[r²SCAN] Y12Co35PtB24 [Cmmm]: heat of formation = -0.41 eV atom⁻¹
[HSE] Ca3V12SbO32 [Cm]: heat of formation = -2.55 eV atom⁻¹
[r²SCAN] Ca2HgO2(O2) [R-3m]: heat of formation = -1.97 eV atom⁻¹
[r²SCAN] half-Heusler HfPtSn: heat of formation = -1.09 eV atom⁻¹